{"compound": "ML ZrS₃ on a Mo (100) electrode", "method": "r2SCAN+rVV10", "remark": "the sheet didn't stay whole", "unrelaxed work of separation [J/m²]": 5.765, "spacing [Å]": 1.706, "work function of the contact [eV]": 3.918, "change of vacuum level on adding the sheet [eV]": 0.847}
{"compound": "type-A CoSi₂(111)/Si(111) interface with Bi substituted for Si", "system": "at a coverage of 1.95 × 10¹⁴ atoms cm⁻²", "method": "HSE06", "remark": "an idealized interface; the same calculation in r2SCAN failed its lab check", "shift of the electron barrier (doped less clean) [eV]": -0.13}
{"compound": "P-4m2 InGaAs2(001) [zincblende (100)] on F-43m CdSe(100), fit 4", "method": "HSE06", "remark": "not checked against measurements", "valence offset (film less substrate) [eV]": 0.63, "conduction offset (film less substrate) [eV]": -0.17}
{"compound": "monolayer HfS2 on Sn(100)", "method": "r2SCAN+rVV10 with HSE06 band edges", "remark": "this method failed a lab check: a barrier's change between two contacts, against spectra", "electron barrier [eV]": 0.281, "hole barrier [eV]": 1.772}
{"compound": "P21/m HfSe3(001) on Fm-3m CsH(100)", "method": "r2SCAN+rVV10 with HSE06 band edges", "valence offset (film less substrate) [eV]": -0.08, "conduction offset (film less substrate) [eV]": -2.47}
{"compound": "ML Bi₂Te₃ on a CoSi₂ (111) electrode", "method": "r2SCAN+rVV10", "unrelaxed work of separation [J/m²]": 0.680, "spacing [Å]": 2.504, "work function of the contact [eV]": 5.258, "change of vacuum level on adding the sheet [eV]": -0.785}
{"compound": "RhGa on α-Ga2O3(0001)", "method": "r2SCAN with HSE06 band edges", "remark": "this method failed its lab check", "electron barrier [eV]": 0.51, "hole barrier [eV]": 4.11}
{"compound": "crystalline Hf3AlN4 on amorphous ZrO2 with 7 O/nm² between them", "method": "r2SCAN", "remark": "a learned potential made the glass", "work function of the parted electrode [eV]": 5.544}